DFT results

amorphous SiO2 with 4.1 Si-CH3 per nm², O atom (in C5H10O2; bonded to C, and to Si of the surface) of reacted tBuCOOH (turned into C6H13O2 (with CH3 from the slab, on Si)), coverage 0.69 per nm²; r2SCAN on r2SCAN+rVV10 geometries (remark: one small patch, and a learned potential made the glass; other products may be lower); ground-state partial charge on O from Bader analysis -1.40 e; atoms-in-molecules (AIM) charge on O with the core vacancy present and its charge counted -0.80 e; ΔN_Bader of the adsorbate (core-hole state minus ground state, overestimates charge transfer) 0.30